monoclinic Au4Ag2CdSn2 (space group Cm) by r²SCAN => average nearest-neighbor distance around Cd (CN = 11) 3.001 Å, average nearest-neighbor distance around Sn (CN = 11) 3.023 Å